diamond cubic Si [Fd-3m], Zn on Si's site next to Zn on Si's site, charge -1, spin 1/2, about C2h symmetry, nucleus: Si with 4 Si at 2.33 to 2.36 Å, 2.33 Å from the atom with the most spin, mean of 4 alike by PBEsol on HSE06 geometries (remark: probably depends on the cell's size) => net spin on the atom (in its Voronoi cell) 0.006 electrons